At the r²SCAN+rVV10 level, non-crystalline Si–B–La–O (23.9 at.% Si, 6 at.% B, 5.3 at.% La and 64.8 at.% O) (remark: a learned potential made the glass) shows a density of 2.87 g/cm³.
At the a learned potential level, non-crystalline Si–Y–Mg–O (18.4 at.% Si, 10.3 at.% Y, 9.6 at.% Mg and 61.8 at.% O) shows a density of 3.387 g/cm³, a number density of 76.832 atoms/nm³ and a mean coordination of the cations of 4.944.
According to r²SCAN+rVV10, amorphous Ge36Se36Te28 (remark: a learned potential made the glass) has a density of 4.86 g/cm³.
According to r²SCAN+rVV10, non-crystalline Hf–Al–O–N (24.2 at.% Hf, 16.8 at.% Al, 30.1 at.% O and 28.9 at.% N) (remark: a learned potential made the glass) has a density of 7.82 g/cm³.